## MnCo3Ga2 (space group Cmmm), (010) surface, 11.9 Å film
GGA-PBEsol results
density of states within about 0.2 eV of the Fermi level: 0.661 states/eV per atom
spin polarisation near the Fermi level: 30.64 %
largest spin moment on one atom: 2.614 μB

## In2Te (space group Cmcm), (100) surface, 4.3 Å film
HSE12s results
remark: doubtful
density of states within about 0.2 eV of the Fermi level: 0.278 states/eV per atom

## Bi5InMg6 (010) (space group P-1, triclinic), 19.6 Å film
HSE results
density of states within about 0.2 eV of the Fermi level: 0.201 states/eV per atom

## In2Hf (001) (space group I4_1/amd, tetragonal), 13.4 Å film
MS-B86bl results
density of states within about 0.2 eV of the Fermi level: 0.414 states/eV per atom

## Pt4La3Ge2 (001) (space group C2/m, monoclinic), 16.5 Å film
GGA-PBEsol results
density of states within about 0.2 eV of the Fermi level: 0.657 states/eV per atom

## Al2DySi2 (space group P-3m1, trigonal)
HISS results
remark: not the ground state
density of states within about 0.2 eV of the Fermi level: 0.273 states/eV per atom
spin polarisation near the Fermi level: 14.63 %
largest spin moment on one atom: 5.068 μB

## Ga2Co4Mn2C, (101) slab, about 8 Å thick (on the ordered crystal's own axes), with Rh for the outermost Co
GGA-PBEsol results
density of states within about 0.2 eV of the Fermi level: 0.646 states/eV per atom
spin polarisation near the Fermi level: 17.53 %
largest spin moment on one atom: 2.894 μB

## In2Rh (110) (space group Fm-3m, cubic), 11.1 Å film
r2SCAN+SOC results
density of states within about 0.2 eV of the Fermi level: 0.494 states/eV per atom

## Y4LaP5 (010) (space group Immm, orthorhombic), 11.4 Å film
GGA-PBEsol results
density of states within about 0.2 eV of the Fermi level: 0.078 states/eV per atom

## Ba5AuAg4 (space group P4/mmm)
GGA-PBEsol results
density of states within about 0.2 eV of the Fermi level: 0.853 states/eV per atom

## Ni3Ta2 (space group P4/nmm, tetragonal)
BLYP results
density of states within about 0.2 eV of the Fermi level: 0.511 states/eV per atom

## Ag2Al (space group C2/c), (100) surface, 14.2 Å film
HSE results
density of states within about 0.2 eV of the Fermi level: 0.254 states/eV per atom

## CoTa5 (space group Cmmm, orthorhombic)
GGA-PBEsol results
density of states within about 0.2 eV of the Fermi level: 0.892 states/eV per atom
shear modulus (Hill average): 66.81 GPa
Young's modulus (Hill average): 181.8 GPa
Poisson's ratio (Hill average): 0.360
longitudinal speed of sound in a polycrystal: 4.332 km/s
transverse speed of sound in a polycrystal: 2.024 km/s

## CoLaPO (100) (space group P4/nmm, tetragonal), 3.9 Å film
vdW-DF-C09 results
remark: doubtful
density of states within about 0.2 eV of the Fermi level: 0.458 states/eV per atom

## Ti2Zr2HfN5 (110) (space group I4mm, tetragonal), 4.4 Å film
GGA-PBEsol results
density of states within about 0.2 eV of the Fermi level: 0.522 states/eV per atom

## CoIr3Ru, (001) slab, about 10 Å thick (on the ordered crystal's own axes), with Ni for the outermost Ir
GGA-PBEsol results
density of states within about 0.2 eV of the Fermi level: 1.460 states/eV per atom
spin polarisation near the Fermi level: -2.54 %
largest spin moment on one atom: 1.331 μB

## Ga2Rh2Sr (space group P4/nmm, tetragonal)
HSE results
density of states within about 0.2 eV of the Fermi level: 0.348 states/eV per atom

## Mo3Ta3C4 (110) (space group P4mm, tetragonal), 6.6 Å film
GGA-PBEsol results
density of states within about 0.2 eV of the Fermi level: 0.545 states/eV per atom

## Ag2In3 (space group P4/mbm), (100) surface, 3.7 Å film
r²SCAN results
remark: doubtful
density of states within about 0.2 eV of the Fermi level: 0.420 states/eV per atom

## Co3Fe2Ge (10-10) (space group P-3m1, trigonal), 6.9 Å film
HSE results
density of states within about 0.2 eV of the Fermi level: 0.182 states/eV per atom
spin polarisation near the Fermi level: 53.30 %
largest spin moment on one atom: 3.416 μB

## Pt3Hf2Mg2 (10-11) (space group R-3m, rhombohedral), 3.9 Å film
HSE results
density of states within about 0.2 eV of the Fermi level: 0.298 states/eV per atom

## AlInPd4La2 (space group P-3m1, trigonal)
GGA-PBEsol results
density of states within about 0.2 eV of the Fermi level: 0.509 states/eV per atom
shear modulus (Hill average): 34.55 GPa
Young's modulus (Hill average): 92.51 GPa
elastic constant C11: 155.8 GPa
elastic constant C12: 89.45 GPa
elastic constant C13: 64.96 GPa

## Al3Sc5 (100) (space group I4/mmm, tetragonal), 4.3 Å film
LDA results
density of states within about 0.2 eV of the Fermi level: 1.626 states/eV per atom

## InY4Se3 (100) (space group I4/mmm, tetragonal), 8.7 Å film
r2SCAN+rVV10 results
remark: doubtful
density of states within about 0.2 eV of the Fermi level: 0.326 states/eV per atom